First-principles data

Formula  Symmetry  System  Theory  Remark  Result
S$_2$Se$_4$Zr$_3$  P$\bar{3}$m1, No. 164  +2% equibiaxial strain in (0001), other strain components zero  r2SCAN+rVV10  -  elastic strain energy 9.026 meV per atom; ⟨σ$_∥$⟩ (tension positive) 2.811 GPa
TiMo7  P4/mmm  -1% biaxial strain in the (001) plane  PET-OMat-S (machine-learned potential)  -  elastic strain energy 4.339 meV per atom; ⟨σ$_∥$⟩ (tension positive) -4.474 GPa
Cu$_2$GaInS$_2$Se$_2$  Fmm2, No. 42  -0.75% uniaxial deformation along [010]  r2SCAN  -  elastic strain energy 0.360 meV per atom; uniaxial stress (tension positive) -0.722 GPa
Ca2SSe  P4/mmm  -1.5% biaxial strain in the (001) plane  PET-OMat-S+D3(BJ) (machine-learned potential)  -  elastic strain energy 5.020 meV per atom; ⟨σ$_∥$⟩ (tension positive) -2.352 GPa
Ga$_3$InSe$_2$Te$_2$  R3m, No. 160  biaxially strained by +1% in the (0001) plane  r2SCAN+D3(BJ)  -  elastic strain energy 1.656 meV per atom; ⟨σ$_∥$⟩ (tension positive) 0.910 GPa
HgSeSn  Cmme, No. 67  biaxially strained by +2% in the (001) plane  rev-vdW-DF2  doubtful  elastic strain energy 6.757 meV per atom
AlB$_2$N$_3$  I$\bar{4}$m2, No. 119  biaxially strained by +0.5% in the (001) plane  r2SCAN  -  elastic strain energy 0.614 meV per atom; ⟨σ$_∥$⟩ (tension positive) 3.120 GPa
AlInSbBi  Pmm2  -1.6% biaxial strain in the (010) plane  PBEsol  -  elastic strain energy 4.370 meV per atom; ⟨σ$_∥$⟩ (tension positive) -1.337 GPa
AsGaInN  Pmn2$_1$, No. 31  biaxially strained by -3% in the (001) plane  PET-OMat-S (machine-learned potential)  -  elastic strain energy 13.26 meV per atom; ⟨σ$_∥$⟩ (tension positive) -3.732 GPa
Br$_6$MgSn  R$\bar{3}$, No. 148  +3% equibiaxial strain in (0001), other strain components zero  LDA  -  elastic strain energy 7.745 meV per atom; ⟨σ$_∥$⟩ (tension positive) 1.501 GPa
GaAl4P2As3  I-4m2  +1.5% uniaxial strain along [110]  LDA  -  elastic strain energy 1.280 meV per atom; uniaxial stress (tension positive) 1.300 GPa
beta-NaFeO2-type GeN$_2$Zn  -  -1% uniaxial deformation along [100]  PET-MAD-S 1.6 (machine-learned potential)  -  elastic strain energy 0.979 meV per atom; uniaxial stress (tension positive) -2.747 GPa
LaLiSTe  R$\bar{3}$m, No. 166  biaxially strained by +0.75% in the (10$\bar{1}$0) plane  SevenNet-0 (machine-learned potential)  -  elastic strain energy 0.561 meV per atom; ⟨σ$_∥$⟩ (tension positive) 0.430 GPa
hexagonal BN  -  +1.5% shear, axes [1$\bar{1}$00] and [0001]  rVV10  -  elastic strain energy 0.049 meV per atom; σ$_{shear}$ 0.072 GPa
O$_4$TeZn  P2/c, No. 13  biaxially strained by +1.2% in the (010) plane  r2SCAN+D3(BJ)-ATM+SOC  -  elastic strain energy 2.762 meV per atom; ⟨σ$_∥$⟩ (tension positive) 3.315 GPa
AlAsSZn  R3m, No. 160  biaxially strained by -3.6% in the (0001) plane  MACE-MPA-0 (machine-learned potential)  -  elastic strain energy 26.47 meV per atom; ⟨σ$_∥$⟩ (tension positive) -5.601 GPa